First-principles data

Sc5AsSe5 [C2/m], (100) surface, 5.7 Å film | DFT-PBEsol | γ_surf: 1.4 J m⁻²
Co3Pt [I4/mmm, tetragonal] | MACE-MPA-0 (machine-learned potential) | volume per atom: 12 Å^3/atom
La3AuZn2(110) [P4/mmm, tetragonal], 5.3 Å slab | r2SCAN+SOC | D(E) averaged from about 0.2 eV below to about 0.2 eV above EF: 1.306 states/eV per atom
PtNi2(100) [C2/m, monoclinic], 15.4 Å slab | r2SCAN+rVV10 | calculated band gap: 0.0 eV
RuRh2Co [P4/mmm, tetragonal] | DFT-r2SCAN (remark: doubtful) | K0: 255 GPa
ThAu2Si2 [I4/mmm] | DFT-r2SCAN | D(E) averaged from about 0.2 eV below to about 0.2 eV above EF: 0.280 states/eV per atom
MgPd2Ga [P4/mmm, tetragonal], cadmium atom occupying a gallium lattice site, on 1 of 8 sublattice sites | DFT (LDA) | D(E) averaged from about 0.4 eV below to about 0.4 eV above EF: 0.381 states/eV per atom
CdHg2Te3(100) [I-4m2, tetragonal], 6.9 Å slab | HISS | calculated band gap: 1.8 eV
K2TiRuO6 [Fm-3m], neutral K vacancy, 40-atom cell | DFT-PBEsol | D(E) averaged from about 0.4 eV below to about 0.4 eV above EF: 0.407 states/eV per atom
Zr3IrGa5 [P-62m] | DFT-r2SCAN | ΔEf: -0.7 eV atom⁻¹
Ba2HfO4 [I4/mmm], (001) surface, 6.7 Å film | DFT-PBEsol (remark: doubtful: the cell, or its vacuum, may be too small for this result) | electron affinity (EA): 1.0 eV
Nb2TiVO8 [Cmmm] | CHGNet 0.3.0 (machine-learned potential) (remark: without LO-TO splitting) | highest optical phonon frequency at Γ: 608 cm-1
Ti4AuSbN2 [P-6m2], Pb substituting for Sb, 1 in 4 | DFT (LDA) | D(E) averaged from about 0.4 eV below to about 0.4 eV above EF: 0.731 states/eV per atom
W3S4TeSe [Imm2] | rev-vdW-DF2 | ΔEf: -0.7 eV atom⁻¹
Mg4AlSn(101) [P4/mmm, tetragonal], 7.7 Å slab | vdW-DF-C09 (remark: doubtful: it includes the strain energy of another functional's geometry) | γ_surf: 0.7 J m⁻²
Sc4Ta2B3C [P1, triclinic] | DFT-PBEsol | volume per atom: 15 Å^3/atom
ZrSe2Br2 [C2/m, monoclinic], tellurium atom occupying a bromine lattice site, on 1 of 12 sublattice sites | TASK | cell spin magnetic moment: 0.996 Bohr magnetons | largest atomic spin magnetic moment: 0.491 Bohr magnetons
SrCuSb [P63/mmc], (11-20) surface, 8.9 Å film | PET-OMat-S (machine-learned potential) | γ_surf: 0.7 J m⁻²
Mg2Y3Sc [P4/mmm], (101) surface, 3.5 Å film | DFT-r2SCAN | mean nearest-neighbour (NN) spacing: 3.256 Å | slab thickness between the outermost nuclei: 2.716 Å | minimum atomic pair distance r_min: 3.121 Å
AgC4N3 [Ima2], Pd substituting for Ag, 1 in 4 | DFT (LDA) | calculated width of the largest electronic gap close to EF: 2.050 eV | calculated energy separation between the highest filled and lowest empty states: 0.228 eV
RbScS2(11-20) [R-3m, rhombohedral], 7.6 Å slab | r2SCAN+D3(BJ)-ATM | γ_surf: 0.6 J m⁻²
RuPtNi2Al4 [P4/mmm], Cu substituting for Pt, 1 in 4 | DFT-r2SCAN | D(E) averaged from about 0.4 eV below to about 0.4 eV above EF: 0.373 states/eV per atom
K2Li2PbO4 [C2/m, monoclinic] | SevenNet-l3i5 (machine-learned potential) | VRH shear modulus G: 23.65 GPa | VRH Young's modulus: 62.14 GPa | Poisson's ratio (Voigt–Reuss–Hill average): 0.314 | longitudinal sound velocity vl (polycrystalline): 4.298 km/s | polycrystalline shear wave velocity: 2.238 km/s | elastic Debye temperature θD: 307.9 K
Sr3Pd2Sn3(010) [C2/m, monoclinic], 11.7 Å slab | DFT-HSE06 (remark: doubtful: it includes the strain energy of another functional's geometry) | γ_surf: 1.0 J m⁻²